Computed values

According to hybrid DFT (HSE06), F on N's site next to a vacancy of Ga in wurtzite GaN (P63mc) (net spin 2 μB at charge +1 and 1 μB at charge 0) (remark: the spin is unsure; the carrier moves to other atoms on the way, and a lower barrier may exist; the carrier changes its orbital on the way; such barriers missed their lab check, and real ones can be far lower) has an Eb,p (classical, CC diagram, q = 0 before capture) of 0.41 eV and an activation barrier for capture of a hole at charge 0, Marcus model of 0.15 eV.
According to hybrid DFT (HSE06), the N-vacancy pair (N(O)–V(O)) in monoclinic Ga2O3 (4-fold Ga-coordinated O site (mean distance 2.01 Å) and 3-fold Ga-coordinated O site (mean distance 1.87 Å), total magnetic moment 1 μB for q = 0 and 0 μB for q = -1, metastable configuration for q = 0) (remark: one charge is never the lowest (negative U); the host also self-traps holes; from an extrapolated curve; such barriers missed their lab check, and real ones can be far lower) has an Eb,p (classical, CC diagram, q = -1 before capture) of 0.39 eV.
According to DD-r2SCAN, the N-O pair (N(i)–O(i)) in diamond cubic Si (net magnetization 1 μB (q = 0), 0 μB (q = -1)) (remark: one charge is never the lowest (negative U); such barriers missed their lab check, and real ones can be far lower) has an Eb,n (classical, CC diagram, q = 0 before capture) of 0.01 eV, a Marcus activation energy for electron capture by the defect in charge state 0 of 0.01 eV and an activation barrier for capture of a hole at charge -1, Marcus model of 0.87 eV.
According to DD-r2SCAN, a Mg-for-Ti substitution in anatase (TiO2) (net magnetization 1 μB (q = +1), 0 μB (q = 0)) (remark: the same atoms are lower as another defect; the host also self-traps holes; from an extrapolated curve; such barriers missed their lab check, and real ones can be far lower) has an Eb,p (classical, CC diagram, q = 0 before capture) of 0.02 eV and an activation barrier for capture of a hole at charge 0, Marcus model of 0.03 eV.
According to hybrid DFT (HSE06), N in an interstitial position in sapphire (Al2O3) (net magnetization 1 μB (q = +2), 2 μB (q = +1)) (remark: the same atoms are lower as another defect; one vibration describes it poorly; such barriers missed their lab check, and real ones can be far lower) has an Eb,p (classical, CC diagram, q = +1 before capture) of 0.03 eV.
At the HISS level, Ga on Al's site next to a vacancy of N in wurtzite AlN (P63mc) (net spin 0 μB at charge -1 and 1 μB at charge -2, in a metastable form at charge -1) (remark: a lower electronic state was found; the carrier changes its orbital on the way; from an extrapolated curve; such barriers missed their lab check, and real ones can be far lower) shows an Eb,n (classical, CC diagram, q = -1 before capture) of 0.01 eV.
At the DFT (r2SCAN) level, the Nb-Si pair (Nb(Hf)–Si(Hf)) in monoclinic HfO2 (spin-polarized, total moment 1 μB at charge state 0 and 2 μB at charge state -1, not the lowest-energy structure but a metastable one at charge state 0) (remark: from an extrapolated curve; such barriers missed their lab check, and real ones can be far lower) shows an Eb,n (classical, CC diagram, q = 0 before capture) of 0.01 eV.
At the hybrid DFT (HSE06) level, an Al-for-Si substitution in 3C-SiC (F-43m) (net magnetization 1 μB (q = 0), 0 μB (q = -1)) (remark: from an extrapolated curve; such barriers missed their lab check, and real ones can be far lower) shows an Eb,p (classical, CC diagram, q = -1 before capture) of 0.00 eV and an activation barrier for capture of a hole at charge -1, Marcus model of 0.00 eV.